DFT results

O-deficient site (V_O) with 2 F added, close to the monoclinic HfO2(001)/a-SiO2 interface, 0.2 Å into the monoclinic HfO2 from interface 1 by HSE06 (remark: one site in one model; includes a wider rearrangement of the stack; this method missed its lab check) -> trap level Et(0/-2) above EV of monoclinic HfO2 5.30 eV